First-principles data

monoclinic potassium lutetium bromide KLuBr4 in P2/c by DFT (r2SCAN) → total magnetic moment per atom 0.00 μ_B/atom
hexagonal Sm3Sc3Pd2Au intermetallic in P-62m by DFT (r2SCAN) (remark: 4f moments left out) → largest atom-resolved magnetic moment 0.15 Bohr magnetons, Js 0.08 T, magnitude of the spin polarisation P at the Fermi energy 1 %, energy by which FM order is favored over the best competing order 10 meV per magnetic atom
Pt3Sn/Re/Pd(111) at +0.8% strain, 150 °C by VASP (RPBE) → εd − EF -2.69 eV, minimum exchange energy with the second layer 0.42 eV, CO adsorption energy E_ads -0.811 eV, CO–metal stretching vibration frequency in the atop geometry 427 cm^-1, C–O stretching frequency of atop CO 2054 cm^-1
orthorhombic NaGe3P3 in Pmc2_1 by DFT (r2SCAN) → total magnetic moment per atom 0.00 μ_B/atom